compound; space group; case; method; result
Hg2SSe; P3m1; -3.6% biaxial strain in the (0001) plane, other dimensions held; LAK; "energy relative to the unstrained cell 27.89 meV/atom; mean in-plane stress, positive in tension -4.411 GPa"
Al2FeLa3O9; P4/mmm; +1% [001] uniaxial strain; PET-OMat-S (machine-learned potential); "energy relative to the unstrained cell 0.791 meV/atom; uniaxial stress, positive in tension 2.324 GPa"
zinc-blende GaAs; -; biaxial ε_∥ = +1.5%, (001) plane; r²SCAN; "energy relative to the unstrained cell 3.816 meV/atom; mean in-plane stress, positive in tension 1.737 GPa"
In2Cu2SSe3; C2; biaxial ε_∥ = +4.5%, (100) plane; PET-MAD-S 1.6 (machine-learned potential); "energy relative to the unstrained cell 15.21 meV/atom; mean in-plane stress, positive in tension 2.208 GPa"
AuPd; R-3m; -1.2% [1-100] uniaxial strain; EAM (force field); "energy relative to the unstrained cell 0.724 meV/atom; uniaxial stress, positive in tension -1.222 GPa"
NiWO4; P2/c; +0.75% uniaxial strain along [001]; PET-OMat-S (machine-learned potential); "energy relative to the unstrained cell 0.467 meV/atom; uniaxial stress, positive in tension 1.747 GPa"
GaAlP2; P3m1; +2.4% biaxial strain in the (11-20) plane, other dimensions held; SevenNet-l3i5 (machine-learned potential); "energy relative to the unstrained cell 13.59 meV/atom; mean in-plane stress, positive in tension 4.124 GPa"
rutile HfO2; -; -3% [100] uniaxial strain, lateral dimensions fixed; GGA-PBEsol; "energy relative to the unstrained cell 10.45 meV/atom; uniaxial stress, positive in tension -8.534 GPa"